Calculated properties

L21 Ru₂SiV
functional: r2SCAN meta-GGA
atomic volume: 12.8 Å³/atom

Mo₅N₂₉Ti₂₅ [P4/m, #83], neutral N vacancy (V_{N}), N-rich growth conditions
functional: r2SCAN meta-GGA
ΔE_f: 1.79 eV

BaIn₂Te₄ [I422, #97]
functional: r2SCAN meta-GGA
B_0: 22 GPa

AuNZr₂ [Cmcm, #63], (010) slab
functional: r2SCAN meta-GGA
remark: on (010), with the saddle 0.19 eV below the gas
H₂O dissociation barrier starting from the gas-phase molecule at the r2SCAN level: 0.00 eV

ZnBeS2 [Cm]
functional: r2SCAN meta-GGA
formation energy per atom: -1.07 eV per atom

Cu₁₆S₅Se₃ [Pm, #6]
functional: r2SCAN meta-GGA
atomic volume: 16.8 Å³/atom

tetragonal thallium pertechnetate
functional: HSE06 hybrid DFT
calculated electronic band gap: 2.83 eV

LaPt [P1, #1]
functional: a learned potential, on a structure that the potential relaxed and DFT didn't
MLIP-relaxed volume (no DFT relaxation): 25.03 Å³/atom
formation energy from a machine-learning potential on its own relaxed structure without DFT relaxation: -1.063 eV per atom
MLP-predicted formation energy with respect to competing phases for a structure relaxed by the MLP only, without DFT: 61 meV per atom
observed: LaPt (Cmcm): formation enthalpy -199 kJ/mol, or -1.03 eV/atom (298 K, high temperature calorimetry)

GeO₆SiSn [P4₂nm, #102]
functional: a calculation of effective masses (r²SCAN on HSE06's structure, without spin-orbit coupling)
splitting between the spin-up and spin-down conduction band minima: 0.00 eV
CB to CB+1 separation ΔE at the CBM k-point: 2.37 eV
minimum splitting between the top two valence bands near the VBM: 0.41 eV
effective hole mass m_h* along the direction of smallest mass: 1.32 m0
largest principal effective mass of holes: 1.98 m0
depth of the highest opposite-spin valence state below the valence band maximum: 0.00 eV

CmIn₃₁As₃₂ [P4̄3m, #215]
functional: r²SCAN+rVV10
atomic volume: 28.4 Å³/atom

B₆Ba₄N₁₂Sr₅ [P4̄3m, #215]
functional: r²SCAN+U ΔSCF, scaled to measurement
estimated lowest 4f→5d absorption energy of Ce³⁺: 2.51 eV

NaHfO(AsO4) [Pna21], (011) surface
functional: r2SCAN meta-GGA
remark: perhaps lowered by a distortion
surface formation energy: 0.94 J m⁻²

Al₆Ba₄O₁₃ [R32, #155]
functional: HSE06 hybrid DFT
calculated electronic band gap: 5.12 eV

AsNbO₅ [P4/n, #85], neutral O vacancy (V_{O}), O-rich growth conditions
functional: r²SCAN0
ΔE_f: 2.69 eV

AsCu₁₂S₁₆Sb₃ [Amm2, #38]
functional: HSE06 hybrid DFT
bandgap calculated with spin–orbit coupling (SOC): 0.47 eV

pentatungsten trisilicide [P4/nmm, #129]
functional: DFT-LDA
atomic volume: 14.1 Å³/atom

Hf₃La₂ [Cmcm, #63], (100) slab
functional: r2SCAN meta-GGA
surface formation energy: 0.44 J m⁻²

Ga2Al4O9 [C2/m]
functional: G0W0 from r²SCAN, before the exciton
calculated G0W0 band gap without excitonic effects: 6.81 eV

Ga2Ge2O7 [P21/c]
functional: r²SCAN, without spin-orbit coupling, at 300 K
electron DOS mass: 0.32 m0
density of states effective mass of holes m_dh: 9.67 m0

P₂S₂Zr₃ [Cmmm, #65]
functional: r2SCAN meta-GGA
net magnetic moment μ: 0.00 Bohr magnetons per atom

FeLa₂LiO₆ [R3̄, #148]
functional: HSE06+D3
calculated E_g (direct): 2.83 eV
mass per unit volume: 6.73 g/cm³
ΔE vs. competing phases: -23 meV per atom

BF₁₆Mg₆Rb [C2/m, #12]
functional: GGA-PBEsol
atomic volume: 13.6 Å³/atom

La₂Mg₁₂O₁₅ [P4̄m2, #115]
functional: r²SCAN+U
mass per unit volume: 4.16 g/cm³

Ca₂LaN₂ [R3̄m, #166]
functional: r²SCAN+rVV10
atomic volume: 22.0 Å³/atom